Relaxed structures from a DFT study of interstitial Pd at the 30° Shockley partial in Ge (Fd-3m)

They can include metastable forms and reference structures, such as a clean host or a free molecule. Learned potentials proposed many of the starting structures, and made any amorphous part.

The defect in the dipole's cell (Ge576Pd, charge -2, net moment 0.1 μB), relaxed in r2SCAN:
577
Lattice="21.4749 -19.7064 0.976 20.3655 19.7064 -0.8394 0 0 16.0607" pbc="T T T"
Ge 12.512 9.428 -0.334
Ge 28.777 10.243 -0.27
Ge 17.223 6.147 -0.159
Ge 26.498 6.962 -0.182
Ge 26.473 9.411 -0.195
Ge 14.854 10.238 -0.217
Ge 14.878 12.707 -0.195
Ge 17.278 3.688 -0.087
Ge 24.248 3.685 -0.07
Ge 24.191 6.139 -0.13
Ge 19.545 6.96 -0.13
Ge 19.524 9.419 -0.148
Ge 21.844 10.237 -0.143
Ge 21.852 12.695 -0.116
Ge 17.218 13.52 -0.128
Ge 24.168 13.516 -0.142
Ge 17.279 15.982 -0.05
Ge 24.207 15.973 -0.077
Ge 21.945 2.86 -0.045
Ge 19.62 16.81 -0.026
Ge 19.754 -0.415 0.097
Ge 15.197 0.405 0.081
Ge 22.056 0.405 0.081
Ge 19.89 -2.87 0.197
Ge 12.935 -0.43 0.162
Ge 12.971 -2.902 0.291
Ge 26.895 -2.85 0.275
Ge 29.332 -6.941 0.428
Ge 10.747 -6.304 0.461
Ge 31.669 -6.083 0.529
Ge 10.741 -3.897 0.461
Ge 31.68 -3.589 0.465
Ge 8.412 -7.03 0.589
Ge 6.142 -2.889 0.702
Ge 34.066 -2.851 0.844
Ge 6.209 -0.405 0.874
Ge 3.955 0.431 0.97
Ge 41.29 -0.424 1.108
Ge 34.368 -0.411 1.199
Ge 39.001 0.41 1.17
Ge 4.232 2.889 1.196
Ge 6.601 3.689 1.276
Ge 6.647 6.157 1.366
Ge 34.565 3.769 1.466
Ge 34.583 6.205 1.526
Ge 32.271 2.977 1.639
Ge 8.995 6.944 1.58
Ge 11.343 10.279 1.644
Ge 29.974 6.98 1.699
Ge 29.949 9.426 1.708
Ge 9.602 -0.652 1.797
Ge 11.434 2.812 1.757
Ge 13.753 3.673 1.838
Ge 13.71 6.14 1.75
Ge 27.671 6.149 1.812
Ge 16.039 6.963 1.832
Ge 16.027 9.427 1.808
Ge 25.314 10.227 1.821
Ge 25.313 12.678 1.844
Ge 18.459 2.863 1.944
Ge 25.428 2.863 1.935
Ge 20.772 3.68 1.949
Ge 27.723 3.696 1.866
Ge 20.713 6.137 1.887
Ge 23.027 6.955 1.876
Ge 23.002 9.41 1.86
Ge 18.358 10.239 1.855
Ge 18.374 12.7 1.883
Ge 20.701 13.519 1.9
Ge 30.189 -0.387 1.999
Ge 20.754 15.978 1.972
Ge 23.077 16.808 1.954
Ge 16.288 -0.42 2.139
Ge 23.275 -0.413 2.081
Ge 11.749 0.385 2.141
Ge 18.587 0.408 2.098
Ge 25.582 0.409 2.056
Ge 32.373 0.612 2.076
Ge 18.754 -16.822 2.185
Ge 21.078 -15.99 2.164
Ge 21.132 -13.531 2.242
Ge 21.074 -3.688 2.213
Ge 16.422 -2.877 2.228
Ge 23.387 -2.869 2.22
Ge 16.523 -12.689 2.298
Ge 23.458 -12.709 2.26
Ge 16.524 -10.24 2.328
Ge 23.479 -10.247 2.293
Ge 18.835 -9.42 2.289
Ge 25.807 -9.429 2.344
Ge 18.814 -6.965 2.279
Ge 25.801 -6.965 2.323
Ge 14.172 -6.169 2.348
Ge 21.126 -6.145 2.269
Ge 14.13 -3.715 2.295
Ge 28.101 -3.669 2.324
Ge 28.129 -6.137 2.407
Ge 9.583 -3.009 2.434
Ge 30.43 -2.818 2.41
Ge 30.491 -10.275 2.512
Ge 11.895 -9.466 2.456
Ge 11.881 -7.027 2.48
Ge 32.836 -6.939 2.581
Ge 7.255 -6.215 2.61
Ge 7.278 -3.776 2.653
Ge 35.189 -6.159 2.776
Ge 7.58 0.378 2.8
Ge 35.231 -3.695 2.859
Ge 37.6 -2.889 2.939
Ge 2.843 -0.426 2.969
Ge 0.563 0.415 3.025
Ge 37.854 -0.427 3.171
Ge 35.578 0.402 3.234
Ge 7.8 2.827 3.266
Ge 35.661 2.883 3.439
Ge 10.174 6.084 3.624
Ge 33.425 6.995 3.562
Ge 10.17 3.587 3.689
Ge 31.158 3.75 3.711
Ge 31.117 6.192 3.707
Ge 12.509 6.944 3.729
Ge 12.513 9.43 3.681
Ge 28.787 10.24 3.73
Ge 26.508 6.963 3.826
Ge 26.478 9.415 3.816
Ge 14.85 10.25 3.802
Ge 14.868 12.722 3.826
Ge 14.95 2.855 3.89
Ge 28.881 2.888 3.875
Ge 17.272 3.68 3.929
Ge 24.258 3.682 3.938
Ge 17.217 6.141 3.857
Ge 24.2 6.138 3.88
Ge 19.541 6.957 3.885
Ge 19.524 9.417 3.866
Ge 21.845 10.235 3.87
Ge 21.859 12.695 3.895
Ge 17.212 13.522 3.892
Ge 24.179 13.516 3.869
Ge 24.228 15.975 3.931
Ge 29.07 0.434 4.032
Ge 21.954 2.862 3.965
Ge 17.266 15.981 3.968
Ge 19.605 16.81 3.992
Ge 19.794 -0.414 4.094
Ge 26.753 -0.403 4.098
Ge 15.075 0.402 4.127
Ge 22.092 0.405 4.071
Ge 22.217 -16.819 4.162
Ge 17.606 -15.992 4.216
Ge 24.555 -15.987 4.188
Ge 17.595 -3.698 4.235
Ge 24.573 -3.688 4.248
Ge 19.898 -2.871 4.208
Ge 12.769 -0.456 4.237
Ge 17.658 -13.533 4.289
Ge 24.616 -13.527 4.27
Ge 19.974 -12.708 4.26
Ge 26.955 -12.715 4.339
Ge 19.989 -10.248 4.293
Ge 15.363 -9.432 4.348
Ge 22.309 -9.428 4.298
Ge 15.344 -6.98 4.342
Ge 22.295 -6.967 4.285
Ge 17.649 -6.153 4.288
Ge 24.617 -6.15 4.316
Ge 12.972 -2.904 4.312
Ge 26.892 -2.859 4.297
Ge 13.064 -10.279 4.43
Ge 26.982 -10.246 4.365
Ge 29.327 -6.948 4.443
Ge 29.32 -9.429 4.49
Ge 10.7 -6.175 4.484
Ge 31.658 -6.079 4.549
Ge 10.685 -3.712 4.492
Ge 31.68 -3.585 4.496
Pd 31.948 0.512 4.471
Ge 8.405 -7.02 4.598
Ge 6.187 -2.923 4.706
Ge 34.058 -2.817 4.847
Ge 6.404 -0.456 4.821
Ge 4.103 0.409 4.936
Ge 34.186 -0.351 5.137
Ge 41.245 -0.425 5.152
Ge 38.965 0.41 5.214
Ge 4.253 2.878 5.198
Ge 6.613 3.681 5.272
Ge 6.656 6.151 5.37
Ge 34.54 3.746 5.485
Ge 34.571 6.186 5.547
Ge 9.001 6.943 5.591
Ge 32.278 2.846 5.709
Ge 29.96 7.007 5.723
Ge 29.94 9.444 5.725
Ge 11.345 10.28 5.66
Ge 11.404 2.795 5.786
Ge 13.7 6.127 5.769
Ge 27.665 6.153 5.831
Ge 16.032 6.955 5.846
Ge 16.025 9.421 5.819
Ge 25.313 10.224 5.835
Ge 13.736 3.655 5.857
Ge 27.707 3.698 5.881
Ge 20.716 6.137 5.898
Ge 23.029 6.953 5.886
Ge 23.002 9.408 5.872
Ge 18.357 10.236 5.869
Ge 18.378 12.698 5.894
Ge 25.308 12.673 5.864
Ge 20.706 13.518 5.91
Ge 18.465 2.863 5.955
Ge 25.416 2.863 5.956
Ge 20.776 3.681 5.96
Ge 20.762 15.978 5.977
Ge 23.088 16.81 5.958
Ge 16.325 -0.422 6.103
Ge 23.24 -0.416 6.104
Ge 30.211 -0.392 6.137
Ge 18.614 0.409 6.079
Ge 25.538 0.406 6.076
Ge 18.745 -16.822 6.202
Ge 21.069 -15.989 6.183
Ge 21.068 -3.691 6.229
Ge 16.426 -2.878 6.234
Ge 23.38 -2.872 6.234
Ge 21.127 -13.531 6.259
Ge 16.512 -12.699 6.314
Ge 23.452 -12.707 6.278
Ge 16.52 -10.247 6.346
Ge 23.474 -10.247 6.309
Ge 18.831 -9.424 6.306
Ge 18.81 -6.968 6.299
Ge 25.796 -6.971 6.34
Ge 21.122 -6.149 6.286
Ge 14.135 -3.717 6.315
Ge 28.091 -3.686 6.34
Ge 11.578 0.36 6.261
Ge 11.894 -9.47 6.44
Ge 25.803 -9.434 6.361
Ge 11.885 -7.033 6.441
Ge 14.177 -6.171 6.354
Ge 28.123 -6.149 6.424
Ge 30.409 -2.827 6.439
Ge 30.493 -10.276 6.526
Ge 32.835 -6.939 6.592
Ge 7.248 -6.221 6.631
Ge 9.551 -2.998 6.582
Ge 7.256 -3.785 6.701
Ge 35.178 -6.132 6.799
Ge 35.215 -3.655 6.873
Ge 2.904 -0.422 6.929
Ge 7.398 0.415 6.922
Ge 32.409 0.601 6.917
Ge 37.59 -2.878 6.957
Ge 0.619 0.415 6.997
Ge 37.774 -0.411 7.201
Ge 35.454 0.421 7.241
Ge 9.533 -0.646 7.257
Ge 7.765 2.849 7.297
Ge 35.655 2.889 7.457
Ge 10.167 6.087 7.643
Ge 33.415 7.01 7.579
Ge 10.152 3.593 7.712
Ge 31.126 3.785 7.689
Ge 31.1 6.222 7.729
Ge 12.505 6.943 7.745
Ge 12.514 9.427 7.693
Ge 28.773 10.249 7.744
Ge 26.495 6.962 7.842
Ge 26.471 9.412 7.832
Ge 14.853 10.246 7.813
Ge 14.878 12.718 7.827
Ge 14.965 2.855 7.899
Ge 28.861 2.905 7.899
Ge 17.279 3.688 7.94
Ge 17.224 6.146 7.868
Ge 24.19 6.137 7.897
Ge 19.546 6.96 7.898
Ge 19.526 9.418 7.88
Ge 21.846 10.236 7.884
Ge 21.854 12.694 7.911
Ge 17.22 13.523 7.902
Ge 24.169 13.515 7.884
Ge 24.208 15.972 7.949
Ge 28.945 0.446 8.038
Ge 21.942 2.86 7.983
Ge 24.245 3.682 7.956
Ge 17.281 15.984 7.97
Ge 19.623 16.811 8
Ge 19.751 -0.416 8.118
Ge 26.676 -0.411 8.118
Ge 15.198 0.405 8.106
Ge 22.053 0.404 8.094
Ge 22.231 -16.818 8.168
Ge 17.606 -15.993 8.235
Ge 24.569 -15.99 8.191
Ge 19.889 -2.871 8.224
Ge 12.935 -0.43 8.188
Ge 17.656 -13.534 8.304
Ge 24.623 -13.529 8.277
Ge 19.973 -12.708 8.276
Ge 26.963 -12.723 8.349
Ge 19.989 -10.249 8.309
Ge 22.308 -9.428 8.314
Ge 22.293 -6.969 8.302
Ge 24.614 -6.152 8.33
Ge 17.638 -6.15 8.305
Ge 17.587 -3.694 8.251
Ge 24.561 -3.692 8.267
Ge 12.971 -2.901 8.319
Ge 26.879 -2.864 8.306
Ge 13.048 -10.251 8.448
Ge 26.986 -10.251 8.378
Ge 15.357 -9.43 8.363
Ge 15.333 -6.98 8.36
Ge 29.323 -9.433 8.506
Ge 29.328 -6.95 8.46
Ge 10.747 -6.304 8.489
Ge 10.742 -3.897 8.489
Ge 31.662 -3.6 8.511
Ge 8.409 -7.025 8.61
Ge 31.664 -6.091 8.566
Ge 6.144 -2.891 8.729
Ge 34.032 -2.812 8.886
Ge 6.211 -0.407 8.902
Ge 3.958 0.429 8.998
Ge 41.309 -0.424 9.136
Ge 39.025 0.413 9.179
Ge 4.234 2.888 9.224
Ge 34.285 -0.355 9.314
Ge 6.602 3.689 9.306
Ge 6.649 6.156 9.396
Ge 34.554 3.751 9.503
Ge 34.575 6.193 9.559
Ge 8.997 6.942 9.611
Ge 32.234 3.012 9.72
Ge 29.935 7.051 9.729
Ge 29.929 9.478 9.742
Ge 11.349 10.273 9.674
Ge 9.604 -0.652 9.824
Ge 11.437 2.81 9.785
Ge 13.713 6.137 9.779
Ge 27.655 6.163 9.849
Ge 16.03 9.425 9.832
Ge 25.312 10.23 9.849
Ge 13.755 3.671 9.867
Ge 27.697 3.708 9.906
Ge 20.712 6.138 9.915
Ge 16.041 6.961 9.859
Ge 23.025 6.956 9.904
Ge 23.001 9.411 9.889
Ge 18.36 10.239 9.884
Ge 18.378 12.7 9.909
Ge 25.313 12.68 9.873
Ge 20.705 13.519 9.93
Ge 18.457 2.863 9.973
Ge 25.406 2.869 9.974
Ge 20.768 3.682 9.979
Ge 20.758 15.978 9.998
Ge 23.081 16.807 9.982
Ge 23.215 -0.417 10.12
Ge 30.081 -0.382 10.072
Ge 18.585 0.409 10.123
Ge 25.5 0.411 10.097
Ge 18.765 -16.821 10.21
Ge 21.085 -15.988 10.193
Ge 21.063 -3.693 10.244
Ge 16.287 -0.419 10.166
Ge 11.752 0.384 10.17
Ge 21.135 -13.529 10.271
Ge 16.516 -12.695 10.328
Ge 23.461 -12.709 10.29
Ge 23.478 -10.247 10.324
Ge 18.831 -9.424 10.32
Ge 18.808 -6.969 10.31
Ge 21.12 -6.149 10.301
Ge 14.13 -3.711 10.324
Ge 16.422 -2.875 10.258
Ge 23.373 -2.872 10.252
Ge 16.52 -10.244 10.358
Ge 25.808 -9.431 10.374
Ge 25.797 -6.967 10.355
Ge 14.172 -6.165 10.377
Ge 28.126 -6.142 10.438
Ge 28.081 -3.675 10.357
Ge 30.401 -2.811 10.441
Ge 32.25 0.649 10.37
Ge 30.494 -10.278 10.542
Ge 11.891 -9.458 10.486
Ge 11.881 -7.02 10.511
Ge 9.584 -3.009 10.463
Ge 32.845 -6.947 10.606
Ge 7.254 -6.213 10.637
Ge 7.278 -3.776 10.681
Ge 35.193 -6.151 10.802
Ge 7.582 0.376 10.83
Ge 35.235 -3.68 10.874
Ge 37.612 -2.89 10.964
Ge 2.854 -0.427 11
Ge 0.579 0.419 11.053
Ge 37.91 -0.432 11.181
Ge 35.647 0.392 11.261
Ge 7.803 2.826 11.295
Ge 35.693 2.877 11.459
Ge 33.425 7.007 11.589
Ge 10.173 3.584 11.719
Ge 31.101 3.885 11.714
Ge 10.177 6.08 11.655
Ge 31.085 6.293 11.724
Ge 12.517 9.424 11.711
Ge 12.512 6.939 11.759
Ge 14.855 10.242 11.827
Ge 28.774 10.266 11.771
Ge 14.877 12.713 11.846
Ge 14.951 2.855 11.92
Ge 28.868 2.894 11.905
Ge 17.219 6.14 11.886
Ge 24.19 6.145 11.914
Ge 19.541 6.957 11.916
Ge 26.494 6.976 11.861
Ge 19.525 9.417 11.895
Ge 26.472 9.426 11.85
Ge 21.846 10.236 11.901
Ge 21.861 12.696 11.926
Ge 17.218 13.519 11.92
Ge 24.18 13.516 11.9
Ge 21.942 2.864 12
Ge 17.272 3.68 11.96
Ge 24.242 3.69 11.975
Ge 17.275 15.981 11.995
Ge 24.229 15.975 11.962
Ge 19.614 16.81 12.021
Ge 19.773 -0.415 12.13
Ge 26.641 -0.405 12.133
Ge 22.06 0.409 12.115
Ge 28.915 0.422 12.062
Ge 22.226 -16.816 12.19
Ge 17.63 -15.984 12.24
Ge 24.562 -15.985 12.217
Ge 19.892 -2.87 12.241
Ge 15.077 0.403 12.157
Ge 17.666 -13.527 12.315
Ge 24.62 -13.524 12.3
Ge 19.981 -12.704 12.289
Ge 19.991 -10.245 12.323
Ge 22.31 -9.426 12.328
Ge 22.291 -6.968 12.317
Ge 17.647 -6.151 12.319
Ge 24.613 -6.151 12.347
Ge 17.592 -3.697 12.266
Ge 24.559 -3.692 12.282
Ge 12.973 -2.902 12.342
Ge 26.873 -2.856 12.326
Ge 12.771 -0.456 12.267
Ge 26.959 -12.712 12.369
Ge 26.986 -10.242 12.395
Ge 15.363 -9.426 12.376
Ge 15.342 -6.976 12.372
Ge 13.064 -10.268 12.459
Ge 29.326 -9.427 12.52
Ge 29.335 -6.942 12.472
Ge 10.698 -6.169 12.515
Ge 10.685 -3.708 12.522
Ge 31.687 -3.59 12.51
Ge 8.399 -7.002 12.635
Ge 31.674 -6.085 12.572
Ge 6.189 -2.925 12.738
Ge 34.082 -2.846 12.889
Ge 6.408 -0.458 12.854
Ge 32.31 0.648 12.945
Ge 4.107 0.408 12.969
Ge 34.461 -0.41 13.243
Ge 41.263 -0.425 13.177
Ge 38.989 0.415 13.237
Ge 4.255 2.878 13.23
Ge 6.616 3.68 13.302
Ge 6.657 6.151 13.401
Ge 34.587 3.772 13.491
Ge 32.287 2.999 13.623
Ge 34.587 6.209 13.571
Ge 9.002 6.942 13.62
Ge 11.347 10.275 13.687
Ge 11.406 2.792 13.816
Ge 13.701 6.126 13.801
Ge 29.942 7.037 13.761
Ge 16.027 9.419 13.848
Ge 29.935 9.468 13.762
Ge 13.738 3.654 13.888
Ge 27.702 3.708 13.908
Ge 20.714 6.139 13.931
Ge 27.656 6.162 13.86
Ge 16.034 6.953 13.876
Ge 23.026 6.957 13.922
Ge 23 9.411 13.906
Ge 18.358 10.234 13.899
Ge 25.311 10.228 13.871
Ge 18.379 12.696 13.925
Ge 25.307 12.677 13.898
Ge 20.707 13.519 13.942
Ge 30.282 -0.343 13.988
Ge 18.462 2.864 13.988
Ge 25.409 2.871 13.987
Ge 20.771 3.683 13.996
Ge 20.763 15.978 14.011
Ge 23.089 16.811 13.991
Ge 16.321 -0.421 14.139
Ge 23.212 -0.416 14.143
Ge 18.608 0.41 14.118
Ge 25.497 0.416 14.126
Ge 18.76 -16.817 14.229
Ge 21.082 -15.983 14.213
Ge 21.133 -13.524 14.289
Ge 16.527 -12.687 14.338
Ge 23.459 -12.7 14.308
Ge 23.481 -10.238 14.34
Ge 18.834 -9.42 14.336
Ge 18.809 -6.966 14.329
Ge 21.121 -6.147 14.318
Ge 14.135 -3.715 14.346
Ge 21.065 -3.691 14.261
Ge 16.425 -2.877 14.266
Ge 23.374 -2.87 14.27
Ge 11.58 0.358 14.293
Ge 16.524 -10.238 14.373
Ge 25.813 -9.421 14.39
Ge 25.808 -6.954 14.37
Ge 14.177 -6.168 14.386
Ge 28.14 -6.124 14.449
Ge 28.109 -3.65 14.367
Ge 30.444 -2.785 14.438
Ge 11.894 -9.463 14.47
Ge 11.885 -7.027 14.472
Ge 30.494 -10.277 14.556
Ge 32.84 -6.946 14.622
Ge 9.551 -2.997 14.614
Ge 7.247 -6.218 14.672
Ge 7.255 -3.783 14.738
Ge 35.191 -6.164 14.823
Ge 35.238 -3.699 14.905
Ge 37.599 -2.888 14.987
Ge 2.904 -0.421 14.962
Ge 0.616 0.416 15.033
Ge 7.4 0.415 14.954
Ge 37.808 -0.42 15.221
Ge 9.535 -0.646 15.291
Ge 35.529 0.441 15.298
Ge 7.766 2.849 15.33
Ge 35.668 2.909 15.48
Ge 33.427 7.014 15.602
Ge 10.154 3.593 15.74
Ge 31.152 3.743 15.692
Ge 10.166 6.087 15.674
Ge 31.123 6.19 15.714
Ge 12.504 6.944 15.776
Ge 14.964 2.855 15.933
Ge 28.876 2.893 15.903
Ge 29.057 0.443 15.999
Ge 26.747 -0.395 16.098
Ge 22.232 -16.817 16.201
Ge 24.57 -15.989 16.223
Ge 17.62 -15.986 16.26
Ge 17.661 -13.527 16.333
Ge 24.624 -13.526 16.309
Ge 19.978 -12.704 16.307
Ge 19.993 -10.245 16.339
Ge 22.312 -9.424 16.344
Ge 22.299 -6.964 16.33
Ge 17.639 -6.149 16.336
Ge 17.588 -3.693 16.283
Ge 24.574 -3.683 16.294
Ge 26.964 -12.72 16.379
Ge 26.987 -10.247 16.409
Ge 15.359 -9.429 16.393
Ge 15.334 -6.979 16.39
Ge 24.621 -6.144 16.36
Ge 13.049 -10.247 16.474
Ge 29.324 -9.427 16.534
